compound, symmetry, method, remark, directionally averaged hole effective mass (harmonic mean) [m0]
CaBi2HfO6, "R3, no. 146", r²SCAN, doubtful, 3.066
InGaB2As4, Amm2, r²SCAN, doubtful: the gap is so narrow that the bands may be inverted, 0.135